Computed values

MnMo2S4 (space group C2/m); r2SCAN; theoretical E_gap: 0.3 eV
CuNi3O6 (space group P-1); r2SCANh; theoretical E_gap: 0.4 eV